The (110) surface of Zr4TiC5 in I4/mmm (9.2 Å film) was studied in hybrid DFT (HSE06) (remark: doubtful: it includes the strain energy of another functional's geometry), where its surface energy equals 1.66 J/m².
monoclinic Al5 Ga2 N7 in C2/m was studied in DFT (PBEsol), where its shear modulus (Hill average) equals 199.9 GPa, its Young's modulus (Hill average) equals 475.5 GPa, its Poisson's ratio (Hill average) equals 0.189, its longitudinal speed of sound in a polycrystal equals 10.08 km/s and its transverse speed of sound in a polycrystal equals 6.242 km/s.
orthorhombic ordered Mg0.5Zn0.5GaAlO4 in Imm2 was studied in DFT (LDA), where its mean electron effective mass equals 0.31 electron masses.
Within DFT (PBEsol), tetragonal Ag1 Ni2 Zr2 in P4/mbm is found to have a formation energy of -0.40 eV per atom.
The (11-20) facet of trigonal Al3 Co1 Ru2 in P-3m1 (film 10.4 angstroms in thickness) was studied in SOGGA, where its density of states within about 0.2 eV of the Fermi level equals 0.825 states/eV per atom, its spin polarisation near the Fermi level equals -34.39 % and its largest spin moment on one atom equals 1.018 μB.
The (10-10) facet of hexagonal Pt3 Si2 Sr1 in P6_3/mmc (film 10.9 angstroms in thickness) was studied in SCAN+rVV10, where its work function equals 4.39 eV.
tetragonal Ag3 K2 Li1 O8 V2 in P-4 was studied in optB88-vdW, where its mean electron effective mass equals 0.84 electron masses.
Within HSE12s, the (100) facet of tetragonal K1 La1 Na1 Nb1 O5 in P4/nmm (film 5.8 angstroms in thickness) is found to have an electron affinity of 1.92 eV.
Within DFT (PBEsol), a film with its surfaces parallel to the (100) planes of Cu3 Pd1 (thickness of about 7 Å, with substitution of the outermost Cu by Zn) is found to have a density of states within about 0.2 eV of the Fermi level of 0.465 states/eV per atom.
Within DFT (PBEsol), Ta2VN3 in R32 is found to have a density of states within about 0.4 eV of the Fermi level of 0.119 states/eV per atom, a shear modulus (Hill average) of 248.4 GPa, a Young's modulus (Hill average) of 605.1 GPa, a highest zone-centre vibration of the computed cell of 640.4 cm⁻¹, an energy of mixing from TaN and VN in the P-6m2 structure of 24.38 meV/atom and a Poisson's ratio (Hill average) of 0.218.
Within PET-OMat-S (machine-learned potential), tetragonal Co1 Cr2 Ni5 in I4/mmm is found to have a volume of 11.0 Å³ per atom.
Within r2SCAN+rVV10, Cd substituting for V in ilmenite-type CuVO3 in R-3 (1 in 8) is found to have a computed gap between filled and empty levels of 0.042 eV.
Within DFT (r2SCAN), a neutral Ag-on-La antisite defect in monoclinic Ag2 La1 O4 in C2/c (28-atom supercell) is found to have a density of states within about 0.4 eV of the Fermi level of 0.370 states/eV per atom.
Within PET-OMAD-S (machine-learned potential), Y3CuAl3Ge2 in P-62m is found to have a shear modulus (Hill average) of 45.30 GPa, a Young's modulus (Hill average) of 114.9 GPa, an elastic constant C11 of 121.9 GPa, an elastic constant C12 of 65.88 GPa, an elastic constant C13 of 53.72 GPa and an elastic constant C33 of 154.8 GPa.
A neutral Zr vacancy (14-fold site) in orthorhombic N1 Zn1 Zr3 in Cmcm (30-atom cell, chemical potentials of the pure elements) was studied in DFT (PBEsol), where its formation energy equals 3.71 eV.
The (0001) facet of rhombohedral Al1 Ta6 Ti8 in R-3 (film 11.2 angstroms in thickness) was studied in HISS (remark: doubtful: it includes the strain energy of another functional's geometry), where its surface energy equals 2.22 J/m².
The (010) surface of DyWB4 in Pbam (11.6 Å film) was studied in DFT (PBEsol), where its density of states within about 0.2 eV of the Fermi level equals 1.137 states/eV per atom, its spin polarisation near the Fermi level equals -70.53 % and its largest spin moment on one atom equals 4.798 μB.
Within DFT (r2SCAN), orthorhombic Ge8 Mo1 V3 in Immm is found to have a volume of 14.6 Å³ per atom.
A film with its surfaces parallel to the (001) planes of Tm (thulium) (slab thickness of about 8 Å) was studied in DFT (PBEsol) (remark: doubtful), where its net magnetic moment equals 0.30 μB per atom.
The (101) surface of Hf4RhCu in P4/mmm (12.2 Å film) was studied in r2SCAN+SOC, where its density of states within about 0.2 eV of the Fermi level equals 0.724 states/eV per atom.
Within hybrid DFT (HSE06), Sn at the Bi position in trigonal Bi1 Ga1 H1 Rb1 in P3m1 (1 out of 9) (remark: doubtful: it includes the strain energy of another functional's geometry) is found to have a substitution energy of 1.11 eV.
Within r2SCAN+D3(BJ), a neutral Se-on-S antisite (next to 3 Ti) in TiSnSSe3 in P3m1 (36-atom cell) is found to have a mean outward shift of the defect site's first shell of neighbours of 0.059 Å and a largest shift of a host atom of 0.063 Å.
Within DFT (LDA), the (11-20) facet of trigonal Ag5 Cu1 in P-3m1 (film 8.5 angstroms in thickness) (remark: doubtful) is found to have a density of states within about 0.2 eV of the Fermi level of 0.217 states/eV per atom.
A film with its surfaces parallel to the (101) planes of Al1 Cr4 V1 (thickness of about 8 Å, with substitution of the outermost Cr by Fe) was studied in DFT (r2SCAN) (remark: doubtful), where its net magnetic moment equals 0.82 μB per atom.
The (001) facet of monoclinic Ag2 Sr1 Te2 in C2/c (film 6.8 angstroms in thickness) was studied in DFT (PBEsol), where its electron affinity equals 3.84 eV.
Ga substituting for Cu in FrCuF3 in I4/mcm (1 in 6) was studied in DFT (r2SCAN), where its substitution energy equals -3.63 eV.
Within hybrid DFT (HSE06), a neutral Ir vacancy in hexagonal In2 Ir1 Mg4 Pd1 in P-6m2 (32-atom supercell) is found to have a density of states within about 0.4 eV of the Fermi level of 0.356 states/eV per atom.
Within DFT (PBEsol), tetragonal Co4 Ru1 Si5 in P4/mmm is found to have a lattice constant a of 2.841 Å and a lattice constant c of 13.38 Å.
Within DFT (r2SCAN), a neutral Ru vacancy in RuRh2 in I4/mmm (27-atom cell, Ru-rich) is found to have a formation energy of 2.24 eV.
monoclinic Hf2 N2 Ti1 in C2/m was studied in PET-OMat-S (machine-learned potential), where its lowest optical phonon at the zone centre (negative if imaginary) equals 118.4 cm⁻¹.
Within CHGNet 0.3.0 (machine-learned potential), the (0001) facet of hexagonal N3 Rh1 Sr3 in P6_3/m (film 13.1 angstroms in thickness) is found to have a surface energy of 0.24 J/m².
A neutral Fr vacancy in FrMnF3 in Pm-3m (30-atom cell) was studied in DFT (PBEsol) (remark: doubtful), where its net spin moment of the cell equals 0.029 μB and its largest spin moment on one atom equals 4.371 μB.